Computed values

According to RPBE, the (0001) surface of ZnRhO3 (R-3) has an adsorption energy of atomic oxygen at the GGA-RPBE level of 3.72 eV.

According to RPBE, the (01-12) surface of rhombohedral NiPt (R-3m) (slab: large) has an adsorption energy of atomic oxygen at the GGA-RPBE level of 1.05 eV.

At the RPBE level, the (0001) surface of trigonal FeGe3Mn4 (P-31m) shows an adsorption energy of atomic oxygen at the GGA-RPBE level of -0.24 eV.

At the RPBE level, the (010) surface of orthorhombic Hg3PtSrTe (Cmcm) (slab: large) shows an adsorption energy of atomic oxygen at the GGA-RPBE level of 1.18 eV, an adsorption energy of OOH calculated with the RPBE functional of 3.94 eV and a RPBE adsorption energy difference ΔE_O − ΔE_OOH of -2.76 eV.